Simulation summary

We ran r²SCAN+rVV10 on Ga<sub>2</sub>BaGeSe<sub>6</sub> (space group No. 1) and found that its Ge–Se nearest-neighbor distance is 2.35 Å, its Ga–Se nearest-neighbor distance is 2.38 Å and its Ba–Se nearest-neighbor distance is 3.50 Å.

When Sn<sub>2</sub>PtFeNb<sub>2</sub> (space group No. 122) is calculated with DFT (r2SCAN), the average on-site force constant of Nb is 205 N/m, the average on-site force constant of Fe is 202 N/m, the average on-site force constant of Pt is 237 N/m and the average on-site force constant of Sn is 197 N/m.